Computed values

1. substrate-free HfO2 film with a thickness of 8 cation layers, cut parallel to the (101) plane of the polar Pca21 crystal, polar axis c, with 4 H2O taken up on each face per 36 Å² cell: PBEsol on r²SCAN+rVV10 geometries (remark: not checked against measurements; it may have no barrier to the lower form; some molecules are loosely bound and turn easily; sensitive to the arrangement of H; only metastable) vacuum level on the side the polarization points toward minus that on the opposite side -1.16 eV
2. a free-standing (011) film of 8 cation layers cut from polar orthorhombic (Pca21) ZrO2, polar axis c, with 3 × (O replaced by NH) on each face per 38 Å² cell: LDA on r²SCAN+rVV10 geometries (remark: not checked against measurements; sensitive to the arrangement of H) vacuum level on the side the polarization points toward minus that on the opposite side -0.40 eV